First-principles data

Q: What does r²SCAN give for sphalerite-type cadmium telluride?
A: The magnetic moment per atom is 0.00 μB/atom.